| compound | symmetry | functional | result |
|---|---|---|---|
| HoFeO3 | Pnma | Boltzmann equation in r²SCAN+U | κ$_{C}$/(κ$_{P}$ + κ$_{C}$) at T = 600 K (r2SCAN+U phonon BTE) 23.53 %; mean phonon Γ/ω at 600 K (r2SCAN+U BTE) 5.55 % |
| LaAl$_{3}$(BO$_{3}$)$_{4}$ | R32 | Boltzmann equation in r²SCAN+U | κ$_{C}$/(κ$_{P}$ + κ$_{C}$) at T = 600 K (r2SCAN+U phonon BTE) 20.07 %; κ$_{lat}$ anisotropy ratio (max/min) at 600 K from BTE calculations using r2SCAN with a Hubbard U correction 1.15; r2SCAN+U BTE phonon thermal conductivity κ$_{ph}$ in the direction of poorest heat conduction at 600 K 4.45 W/(m K); mean phonon Γ/ω at 600 K (r2SCAN+U BTE) 2.43 %; r2SCAN+U direction-averaged lattice thermal conductivity κ$_{L}$ at 600 K 4.90 W/(m K) |
| Cr$_{2}$SiO$_{4}$ | Fddd | Boltzmann equation in r²SCAN+U | κ$_{C}$/(κ$_{P}$ + κ$_{C}$) at T = 600 K (r2SCAN+U phonon BTE) 11.06 %; mean phonon Γ/ω at 600 K (r2SCAN+U BTE) 3.30 % |